Relaxed structures from a DFT study of the etch step (*O)SiF3 + H2O(g) + H2O(g) → *OH + H2O(g) + SiF3(OH)(g) (H2O breaking the last Si-O back bond, with a second H2O as the proton's relay; once the site has reacted with 2 HF) on α-cristobalite SiO2(101) with 4.9 single silanols per nm²

They can include metastable forms, forms that only their symmetry keeps from distorting, and reference structures, such as a clean host or a free molecule. Many lattices were held, and may come from another functional. Learned potentials proposed many of the starting structures, and made any amorphous part.

A slab (3 F, 17 H, 63 O and 32 Si atoms), relaxed in r2SCAN+rVV10 with the first 40 atoms held:
115
Lattice="12.8567 0 0 -2.0524 12.6918 0 0 0 25" pbc="T T F"
H 7.08 2.814 6
H 3.353 5.987 6
H -0.375 9.16 6
H 8.755 12.333 6
H 1.73 0.184 6.474
H 10.859 3.357 6.474
H 7.132 6.53 6.474
H 3.405 9.703 6.474
O 5.86 1.102 7.332
O 2.133 4.275 7.332
O 11.262 7.448 7.332
O 7.535 10.621 7.332
Si 6.589 2.542 7.355
Si 2.862 5.715 7.355
Si -0.866 8.888 7.355
Si 8.264 12.061 7.355
Si 2.254 0.295 7.843
O 9.267 0.518 7.774
Si 11.383 3.467 7.843
O 5.539 3.691 7.774
Si 7.656 6.64 7.843
O 1.812 6.864 7.774
Si 3.929 9.813 7.843
O 10.941 10.037 7.774
O 0 2.816 7.898
O 9.129 5.989 7.898
O 5.402 9.162 7.898
O 1.675 12.335 7.898
Si 5.232 0.017 8.345
O 2.383 1.84 8.29
Si 1.505 3.19 8.345
O 11.512 5.013 8.29
Si 10.634 6.363 8.345
O 7.785 8.186 8.29
Si 6.907 9.536 8.345
O 4.058 11.358 8.29
O 7.806 2.577 8.414
O 4.078 5.75 8.414
O 0.351 8.923 8.414
O 9.481 12.096 8.414
Si 9.1 1.72 8.841
Si 5.375 4.89 8.849
O 10.409 2.669 8.871
O 6.682 5.841 8.866
Si 1.653 8.065 8.851
O 2.957 9.024 8.871
Si 10.78 11.238 8.853
O -0.775 12.194 8.866
O 5.265 0.648 9.831
O 1.552 3.829 9.826
O 10.685 6.994 9.83
O 6.911 10.168 9.832
O 8.868 1.136 10.332
O 5.153 4.283 10.326
O 1.484 7.485 10.347
O 10.579 10.67 10.353
O 1.756 11.611 11.142
O 5.718 8.263 11.213
Si 4.586 0.346 11.265
O 0.232 2.163 11.336
Si 0.992 3.593 11.318
O 9.285 5.36 11.31
Si 10.086 6.765 11.309
Si 6.281 9.782 11.268
O 3.528 1.508 11.636
O 9.068 7.973 11.646
O 5.033 10.769 11.643
O -0.036 4.78 11.686
H 4.184 10.305 11.686
Si 9.517 1.353 11.783
Si 5.749 4.372 11.827
O 10.971 0.666 11.853
O 7.241 3.748 11.87
Si 2.037 7.689 11.858
Si -1.753 10.835 11.877
O 3.509 7.05 12.027
O -0.297 10.152 12.043
O 9.659 2.905 12.209
O 2.174 9.273 12.204
Si 12.464 1.067 12.332
Si 8.721 4.23 12.311
O 5.859 5.903 12.315
Si 1.232 10.596 12.299
O -1.586 12.392 12.295
H 4.406 12.435 12.266
O 2.193 3.612 12.396
O 11.27 6.774 12.407
Si 5.068 7.304 12.362
O 7.456 9.963 12.363
O 5.685 0.304 12.458
Si 3.446 2.654 12.787
O 4.791 3.544 12.82
Si -0.256 5.933 12.811
O 0.997 6.96 12.845
Si 8.774 9.109 12.762
O 8.559 0.597 12.868
O 10.045 10.109 12.861
O 12.481 1.745 13.815
O 8.769 4.878 13.8
O 5.197 8.008 13.813
O 1.332 11.311 13.756
H 2.197 11.664 13.999
H 6.085 8.141 14.168
O 8.4 8.42 14.188
H 2.772 1.18 14.313
O 3.267 2.003 14.255
O -0.461 5.283 14.275
Si 8.375 0.694 14.445
H -0.341 4.333 14.361
H 8.879 7.623 14.438
H 12.105 1.24 14.543
H 8.496 4.312 14.529
F 7.893 2.132 14.88
F 5.297 12.327 14.959
F 9.753 0.459 15.175
